The band of the O-C stretch of CH3 bonded to O (mixed with the Hf-O stretch of O bonded to C and Hf; the higher in wavenumber of 2 such; one mode per cell) at the reacting site after the step O-Hf(OMe)3* + H2S → O-Hf(OMe)2(SH)* + MeOH (earlier: Hf(OMe)4 monomer binds at O-H and loses OMe as MeOH) on OH-terminated α-cristobalite SiO₂(101) with 4.9 single Si-OH groups per nm² (1.6 nm² cell) was studied in rev-vdW-DF2 (remark: the product may have lower forms), where its average length of the bonds undergoing the stretching vibration equals 1.403 Å.